NiMn3Cl8 (space group C222)
functional: HSE06 hybrid DFT
calculated electronic band gap: 3.8 eV

cubic Pd2CuAu (space group No. 225)
functional: HSE06 hybrid DFT
calculated electronic band gap: 0.0 eV

trigonal Mn2AsO6 (space group No. 150)
functional: HSE06 hybrid DFT
calculated electronic band gap: 0.6 eV

monoclinic AgBi2Se3Cl (space group No. 11)
functional: HSE06 hybrid DFT
calculated electronic band gap: 1.1 eV